Calculated properties

We ran r2SCAN+rVV10 on tetragonal Cs4TeBrCl (space group I4mm) and found that its total magnetic moment per atom is 0.00 μ_B/atom. In the lab, K2B6O10 (phase not stated) shows a formation enthalpy of -1107.4 kcal/mol (polycrystal, 298 K, solution calorimetry). When tetragonal KB3O5 (potassium triborate) (space group P-42_1m) is calculated with r2SCAN+rVV10, the formation enthalpy is -2.58 eV per atom. When triclinic Co2NiMg2O5 (space group P-1) is calculated with r2SCAN+U, the formation enthalpy is -1.96 eV per atom. When rhombohedral Cr3Na4O6 (space group R-3m) is calculated with DFT (r2SCAN), the formation enthalpy is -2.07 eV per atom.